When Mo₂V in Cmcm is calculated with r2SCAN+D3(BJ), the average DOS within approximately ±0.2 eV of the Fermi level is 0.507 states/eV per atom.
When silicon replacing gallium (site 2 of 3) in Ga₄AgSr₂Ge₃ in C222 (substitution level 1/12) is calculated with BEEF-vdW, the average DOS within approximately ±0.4 eV of the Fermi level is 0.340 states/eV per atom.
When the (11-20) surface of NbCu2 in P6/mmm (10.6 Å film) is calculated with r2SCAN+SOC, the specific surface energy is 2.40 J/m².
We ran GGA-PBEsol on Ir substituting for Pt (12-fold site) in Pt5InGe in P4/mmm (1 in 20) and found that its ΔE_sub is 1.20 eV.
We ran r2SCAN+SOC on BiSc₃N in R-3m and found that its average DOS within approximately ±0.4 eV of the Fermi level is 0.891 states/eV per atom.
We ran PBEsol+DMFT on RuBi2 in Pnnm and found that its largest persistent d-electron local moment in the paramagnet is 0.094 μ_B, its max. instantaneous d moment is 1.438 μ_B and its quasiparticle mass enhancement 1/Z is 1.145.
We ran GGA-PBEsol on Ag₄YLa₅ in P4/mmm (remark: without LO-TO splitting) and found that its highest-frequency Γ mode without LO–TO splitting is 110 cm^-1.
When Li₃NaH₄Se₄ in P2 is calculated with GGA-PBEsol, the mean clamped-ion dielectric constant is 3.538 and the n_avg (long-wavelength limit, mean over directions) is 1.881.
We ran optB88-vdW on hexagonal LuH₃ and found that its calculated occupied-unoccupied gap is 0.000 eV.
We ran r2SCAN+SOC on Cu₂Zr₂P₃ in P-1 and found that its average DOS within approximately ±0.4 eV of the Fermi level is 0.342 states/eV per atom.
We ran MACE-MPA-0 (machine-learned potential) on sulfur replacing boron (3-fold site) in Ta₃B₄ in Immm (substitution level 1/20) and found that its ΔE_sub is 3.16 eV.
When CuAu₂Sc₃ in P4/mmm is calculated with r²SCAN, the cell volume per atom is 18.6 Å3/atom.
When Al₂MgBaSi in Imm2 is calculated with SCAN+rVV10 (remark: doubtful: it includes the strain energy of another functional's geometry), the formation energy is -0.30 eV atom⁻¹.
When niobium replacing selenium in beta-InSe in P6₃/mmc (substitution level 1/16) is calculated with r2SCAN+rVV10, the ΔE_sub is 4.62 eV.
When SnSr₂Sb₂ (100) in P4/mbm (4.1-Å-thick slab) is calculated with MS-B86bl (remark: doubtful: it includes the strain energy of another functional's geometry), the specific surface energy is 0.52 J/m².
We ran r2SCAN+SOC on Ga₂Zn₃Ag₂ in C2/m (remark: doubtful: it includes the strain energy of another functional's geometry) and found that its formation energy is 0.05 eV atom⁻¹.
We ran GGA-PBEsol on CrNbSi (10-10) in P-62m (5.7-Å-thick slab) and found that its work function Φ is 4.29 eV.
When Zn substituting for Al (next to 6 Al, 3 Cu and 3 Ti) in Ti2CuAl in P3m1 (1 in 8) is calculated with BEEF-vdW (remark: doubtful: it includes the strain energy of another functional's geometry), the ΔE_sub is 0.41 eV.
When AuAgK₂Te₂ in P-6m2 is calculated with BEEF-vdW, the average DOS within approximately ±0.2 eV of the Fermi level is 0.031 states/eV per atom.
When a two-dimensional crystal of HfS₂ in R-3m (2-layer stack) is calculated with DFT-LDA, the harmonic mean of the directional hole effective masses is 0.229 m_e.
When a neutral silver-site vacancy (14-fold site) in Ag₃Au₂Mg₄ in P-3m1 (calculated in a cell of 36 atoms) is calculated with r²SCAN, the maximum displacement of a host atom from its unrelaxed position is 0.339 Å.
When a film with its surfaces parallel to the (001) planes of In₅Ir₂ (about 11 Å thick, with lanthanum in place of the outermost indium) is calculated with HISS, the calculated band-gap energy is 0.00 eV.
We ran HSE on TaRhNi4 in F-43m and found that its cell volume per atom is 11.8 Å3/atom.
When a neutral vanadium-site vacancy (next to 8 V) in RhV₈ in I4/mmm (calculated in a cell of 27 atoms) is calculated with GGA-PBEsol, the average DOS within approximately ±0.4 eV of the Fermi level is 1.139 states/eV per atom.
We ran GGA-PBEsol on BiIn₃Ag₂ (110) in Fmm2 (7.4-Å-thick slab) and found that its average DOS within approximately ±0.2 eV of the Fermi level is 0.398 states/eV per atom.
We ran rev-vdW-DF2 on NbTaHf₂Ge₂ (001) in Immm (7.3-Å-thick slab) (remark: doubtful: it includes the strain energy of another functional's geometry) and found that its specific surface energy is 1.94 J/m².
We ran DFT-LDA on CaRhP in I41md and found that its average DOS within approximately ±0.2 eV of the Fermi level is 0.459 states/eV per atom.
When a neutral barium-site vacancy (site 1 of 3) in Ti₄LaBa₃O₁₂ in P4/mmm (calculated in a cell of 40 atoms) is calculated with GGA-PBEsol, the mean radial displacement of the defect's first coordination shell (positive outward) is 0.060 Å and the maximum displacement of a host atom from its unrelaxed position is 0.145 Å.
We ran r²SCAN on Cu₄Mn₃Ge₂ (10-10) in P-62m (17.9-Å-thick slab) and found that its average DOS within approximately ±0.2 eV of the Fermi level is 0.354 states/eV per atom, its spin polarisation in the vicinity of the Fermi level is -7.60 % and its highest spin moment of any atom is 4.053 μ_B.
When In2GeTe6 in C2/c is calculated with r²SCAN, the cell volume per atom is 40.8 Å3/atom.
We ran DFT-LDA on YBa₂S₃ (10-10) in P-3m1 (14.4-Å-thick slab) and found that its work function Φ is 2.07 eV.
When a neutral O vacancy (next to 1 Pt and 2 Sn) in a sheet of SnPtO4 (36-atom cell) is calculated with HSE, the vertical height h between the lowest and highest atoms is 2.138 Å, the mean radial displacement of the defect's first coordination shell (positive outward) is 0.011 Å and the maximum displacement of a host atom from its unrelaxed position is 0.316 Å.